Simulation summary

Crystal & Case & Method & Remark & Removal energy of the most easily removed site found, with surface species providing any ligands [eV] \\
\hline
initially bare RuO2(110) after substitution of 7.7 O per nm², each by 2 Cl & removal of one surface atom as RuCl4(g), surface area of 1.18 nm² per cell & r2SCAN+rVV10 & not checked against measurements; a rebuilt layer, which a real surface needn't reach; an upper bound; its electronic state is in doubt & 3.05 \\